When tetragonal AgCuGa2Se4 (I-4) is calculated with DFT (r2SCAN), the ΔH_f is -0.55 eV/atom. We ran r²SCAN+rVV10 with HSE06 band edges on Ca(100) (Fm-3m) on top of MgO(100) (Fm-3m), lattice match 2 (remark: this method failed a lab check: a barrier's change between two metals on one substrate) and found that its Φ_Bn is 1.98 eV and its Φ_Bp is 4.71 eV. When the CdTe(100) (F-43m)/BaSe(100) (Fm-3m) interface is calculated with r²SCAN+rVV10 with HSE06 band edges, the VBO (CdTe relative to BaSe) is 0.856 eV and the CBO (CdTe relative to BaSe) is -0.520 eV. We ran r²SCAN+rVV10 on a Pt3Ge2(100) (Pnma)/La(0001) (P63/mmc) stack and found that its work of separation is 3.80 J/m^2, its minimum atom–atom distance between film and substrate is 2.81 Å and its work function difference (Pt3Ge2 minus La) is 1.64 eV. When the PtTeSe/PtTeS vdW heterojunction is calculated with r²SCAN+rVV10 with HSE06 band edges, the CBO (PtTeSe relative to PtTeS) is 0.570 eV. We ran r²SCAN+rVV10 on C2/m Pt3Si(11-1) on P4mm BaTiO3(100), fit 2 and found that its minimum atom–atom distance between film and substrate is 1.69 Å and its dipole potential step across the interface is 0.847 eV. When R-3c AlF3(01-12) on P212121 Ag2GeO3(010), fit 2 is calculated with r²SCAN+rVV10 with HSE06 band edges, the VBO (AlF3 relative to Ag2GeO3) is -5.28 eV and the CBO (AlF3 relative to Ag2GeO3) is 4.22 eV. When NbN(100) (Fm-3m) on top of KZnF3(100) (Pm-3m) is calculated with r²SCAN+rVV10 with HSE06 band edges (remark: this method failed a lab check: a barrier's change between two metals on one substrate), the Φ_Bn is 1.38 eV and the Φ_Bp is 5.00 eV. When Fm-3m GeTe(100) on Fm-3m AgCl(100) is calculated with r²SCAN+rVV10 with HSE06 band edges, the VBO (GeTe relative to AgCl) is 1.20 eV and the CBO (GeTe relative to AgCl) is -0.878 eV. We ran HSE06 + spin-orbit coupling on Ga0.875Al0.125N/AlN on a (0001) GaN substrate and found that its CBO (AlN relative to Ga0.875Al0.125N) is 1.21 eV, its calculated energy gap of Ga0.875Al0.125N is 3.47 eV and its calculated energy gap of AlN is 5.08 eV. We ran r²SCAN+rVV10 with HSE06 band edges on the CuInS2(101) (I-42d)/YCuS2(100) (Pnma) interface and found that its VBO (CuInS2 relative to YCuS2) is 0.645 eV and its CBO (CuInS2 relative to YCuS2) is -0.818 eV. We ran r²SCAN+rVV10 with HSE06 band edges on the SrS(100) (Fm-3m)/CdSe(110) (F-43m) interface, lattice match 2 and found that its VBO (SrS relative to CdSe) is -0.910 eV and its CBO (SrS relative to CdSe) is 1.12 eV.